## Si(100)-(2×1):H with one H bonded to each Si of every dimer, band of the umbrella of CH3 bonded to Al (2 modes per cell) at the reacting site after the step Si-H* + AlMe3 → Si-AlMe2* + CH4, simulation cell of 1.2 nm²
DFT (PBEsol) results
remark: not checked against measurements; the product may have lower forms
infrared intensity I$_⊥$ (per cell, field perpendicular to the surface plane): 6.5 km/mol

## β-Si$_3$N$_4$(0001) with 6.0 NH$_2$/nm² and 6.0 NH/nm², band of the rock of CH3 bonded to Si (mixed with the antisymmetric Si-C stretch of CH3 bonded to Si; skeletal bend at Si bonded to two C and two N; the 2nd highest in wavenumber of 4 such; one mode per cell) at the reacting site after the step N-H* + SiMe3(NMe2) → N-SiMe2(NMe2)* + CH4, simulation cell of 1.5 nm²
DFT (PBEsol) results
remark: not checked against measurements; the product may have lower forms; rough, from few k-points
IR intensity per cell summed over both in-plane directions: 140 km/mol